polar orthorhombic (Pca21) Hf0.5Zr0.5O2 with N on 9.38% of the anion sites and compensating vacancies on 4.69% of the O sites, stress-free, one quasi-random Hf16Zr16O55N6 cell, single domain, axis 1 the long one and 3 along the polarization as counted from fluorite / HSE06 hybrid DFT (remark: not checked against measurements; the polar phase is strongly distorted; a more distorted form of the stress-free polar phase is lower) / piezoelectric constant d33: -0.8 pm/V / piezoelectric constant d31: -0.6 pm/V / piezoelectric constant d32: -1.6 pm/V / piezoelectric constant d15: -0.3 pm/V / piezoelectric constant d24: 7.2 pm/V / piezoelectric constant d33,f of a clamped film (along c): -1.56 pm/V
hexagonal wurtzite GaN containing scandium on 33.3% of cation sites, arranged as whole columns along [0001], monodomain state, Ga32Sc16N48 cell at its equilibrium lattice parameters / DFT-LDA (remark: the same calculation in r2SCAN+rVV10 missed its lab check) / piezoelectric constant d33: 11.1 pm/V / piezoelectric constant d31: -4.5 pm/V / piezoelectric constant d15: -4.0 pm/V / piezoelectric constant d33,f of a clamped film (along c): 6.54 pm/V